DFT results

r²SCAN predicts that TiTa4 (R-3m) has a d_NN(Ta–Ta) of 2.82 Å and a nearest-neighbour bond length d(Ti–Ta) of 2.85 Å.
r2SCAN+U gives FrMnF4·2H2O (#15) a volume per atom of 13.3 Å³ per atom.
r²SCAN gives Zr3RuAl3Si2 (#189) (remark: metallic, and in good metals electrons carry most of the heat) a B/G of 1.76, a longitudinal wave velocity of 6.73 km/s, a shear wave velocity of 3.82 km/s, an average sound velocity of 4.25 km/s, a characteristic Debye temperature Θ of 493 K and a κ_min of 1.2 W/(m K).
r²SCAN gives MgZr2Ga9 (#123) a spectral extent of optical hyperbolicity of 0.00 eV and an average imaginary part of the interband relative permittivity (800–2500 nm) of 54.
r²SCAN predicts that Y3MgIn (Cmcm) has a magnesium electric field gradient (V_zz) of -0.42 ×10²¹ V/m², a quadrupole asymmetry parameter for magnesium of 0.06, an absolute value of the nuclear quadrupole coupling constant of magnesium of 2.00 MHz, a highest Mg NQR frequency of 0.599 MHz, an indium electric field gradient (V_zz) of -0.18 ×10²¹ V/m² and a quadrupole asymmetry parameter for indium of 0.79.
r²SCAN gives Y2PtIn8 (P4/mmm) a bulk elastic modulus of 70 GPa.
r2SCAN+rVV10 shifted to the HSE06 gap predicts that ErHBr2 (#160) has a real part of the refractive index at 589 nm with the electric field perpendicular to c of 2.17 and a RI at 589 nm (along c) of 2.09.
r²SCAN gives Ce2Ni7P4 (#31) an abs. cross section per particle volume (small sphere in water, 400–700 nm) of 17 μm²/μm³ and an abs. cross section per particle volume (small sphere in water, 700–1350 nm) of 5.3 μm²/μm³.
r²SCAN predicts that Pd5CuAl2 (#55) has a C11 of 296 GPa, a C12 of 99.2 GPa, a C13 of 137 GPa, a C22 of 267 GPa, a C23 of 164 GPa and a C33 of 243 GPa.
r²SCAN gives NaZn3(H2AsO4)(AsO4)2 (#15) an effective mass of holes in the b direction of 1.7 m0, a hole effective mass m_h* at 12° from [001] of 1.7 m0 and a hole effective mass at 12 degrees from the direction perpendicular to the bc plane of 8.2 m0.
r²SCAN predicts that the 155Gd Mössbauer spectrum of GdCuSn (P63mc) has a Gd isomer shift relative to the SmPd3 source of 0.48 mm/s, an e²qQ for Gd of -1.33 mm/s, a gadolinium electric field gradient (V_zz) of -3.01 ×10²¹ V/m² and a quadrupole asymmetry parameter for gadolinium of 0.00.
r²SCAN gives Ni2Pd4Zn (#12) a net magnetic moment μ of 0.33 Bohr magnetons per atom.